{"formula": "Fe4Ni5", "sg": "Immm", "case": "(010) surface, 4.4 Å film", "xc": "DFT-PBEsol", "remark": "doubtful: a label or description may not fit the structure that was computed", "surface formation energy [J/m2]": 2.90}
{"formula": "cubic HfIr2Mg", "sg": "Fm-3m, No. 225", "case": "(110) facet, 11.2 Å thick film", "xc": "MS1", "remark": "doubtful: it includes the strain energy of another functional's geometry", "surface formation energy [J/m2]": 2.34}
{"formula": "monoclinic Ag2GeHgSe3Te", "sg": "Cm, No. 8", "case": "(010) facet, 8.4 Å thick film", "xc": "r2SCAN+SOC", "remark": "doubtful: it includes the strain energy of another functional's geometry", "surface formation energy [J/m2]": 0.26}
{"formula": "orthorhombic Fe5Ni2PdPt2", "sg": "Pmmm, No. 47", "case": "(110) facet, 4.3 Å thick film", "xc": "PET-OMat-S (machine-learned potential)", "surface formation energy [J/m2]": 1.78}
{"formula": "AgCuAu2Sn2", "sg": "Immm", "case": "(100) surface, 4.0 Å film", "xc": "DFT-PBEsol", "surface formation energy [J/m2]": 0.84}
{"formula": "hexagonal Co5Ir", "sg": "P-62m, No. 189", "case": "(10-10) facet, 11.3 Å thick film", "xc": "DFT-HSE06", "remark": "doubtful: it includes the strain energy of another functional's geometry", "surface formation energy [J/m2]": 0.94}
{"formula": "CaPtP", "sg": "Pmc21", "case": "(110) surface, 7.7 Å film", "xc": "HISS", "remark": "doubtful: it includes the strain energy of another functional's geometry", "surface formation energy [J/m2]": 1.42}
{"formula": "tetragonal CoCrPt2", "sg": "I4/mmm, No. 139", "case": "(100) facet, 3.7 Å thick film", "xc": "PBEsol+SOC", "remark": "not the ground state; doubtful: it includes the strain energy of another functional's geometry", "surface formation energy [J/m2]": 2.64}
{"formula": "trigonal Br6Cs2Ta", "sg": "P-3m1, No. 164", "case": "(0001) facet, 12.5 Å thick film", "xc": "DFT (LDA)", "remark": "doubtful: it includes the strain energy of another functional's geometry", "surface formation energy [J/m2]": 0.08}
{"formula": "hexagonal GaZr2", "sg": "P63/mmc, No. 194", "case": "(10-10) facet, 12.5 Å thick film", "xc": "DFT-r2SCAN", "surface formation energy [J/m2]": 2.02}
{"formula": "KBiSTe", "sg": "R3m", "case": "(11-20) surface, 6.4 Å film", "xc": "DFT-PBEsol", "surface formation energy [J/m2]": 0.48}
{"formula": "orthorhombic As2GaIn4Sb3", "sg": "Imm2, No. 44", "case": "(100) facet, 8.9 Å thick film", "xc": "DFT-r2SCAN", "surface formation energy [J/m2]": 0.44}
{"formula": "tetragonal CuGe2PdSr", "sg": "I-4m2, No. 119", "case": "(100) facet, 4.3 Å thick film", "xc": "DFT-HSE06", "remark": "doubtful: it includes the strain energy of another functional's geometry", "surface formation energy [J/m2]": 0.90}
{"formula": "rhombohedral Al7In6", "sg": "R-3m, No. 166", "case": "(10-11) facet, 4.8 Å thick film", "xc": "PET-MAD-S 1.6 (machine-learned potential)", "surface formation energy [J/m2]": 0.64}
{"formula": "WMoGe2", "sg": "P-6m2", "case": "(11-20) surface, 6.3 Å film", "xc": "DFT-PBEsol", "surface formation energy [J/m2]": 2.38}
{"formula": "fluorite-type Al2Pt", "case": "(311) facet, 14.2 Å thick film", "xc": "r2SCAN+SOC", "remark": "doubtful: it includes the strain energy of another functional's geometry", "surface formation energy [J/m2]": 1.88}
{"formula": "orthorhombic Al5Co4Ir", "sg": "Cmmm, No. 65", "case": "(010) facet, 10.1 Å thick film", "xc": "DFT-HSE06", "remark": "doubtful: it includes the strain energy of another functional's geometry", "surface formation energy [J/m2]": 2.49}
{"formula": "Mg3Y4Ru2", "sg": "P2/m", "case": "(110) surface, 3.4 Å film", "xc": "DFT-r2SCAN", "surface formation energy [J/m2]": 1.11}
{"formula": "cubic CrH6K3", "sg": "Fm-3m, No. 225", "case": "(110) facet, 8.9 Å thick film", "xc": "DFT-PBEsol", "surface formation energy [J/m2]": 0.40}
{"formula": "IrB", "sg": "P4/nmm", "case": "(100) surface, 8.5 Å film", "xc": "DFT-HSE06", "remark": "doubtful: it includes the strain energy of another functional's geometry", "surface formation energy [J/m2]": 2.62}
{"formula": "orthorhombic Al2La3Sn2", "sg": "Immm, No. 71", "case": "(100) facet, 6.6 Å thick film", "xc": "DFT-PBEsol", "surface formation energy [J/m2]": 1.10}
{"formula": "trigonal NO2Zr8", "sg": "P-3m1, No. 164", "case": "(10-10) facet, 5.8 Å thick film", "xc": "DFT-HSE06", "remark": "doubtful: it includes the strain energy of another functional's geometry", "surface formation energy [J/m2]": 1.60}
{"formula": "monoclinic CoO5SrTe", "sg": "C2/c, No. 15", "case": "(010) facet, 9.4 Å thick film", "xc": "DFT-r2SCAN", "surface formation energy [J/m2]": 1.64}
{"formula": "FeZn", "sg": "P4/mmm", "case": "(110) surface, 7.1 Å film", "xc": "DFT-r2SCAN", "surface formation energy [J/m2]": 1.83}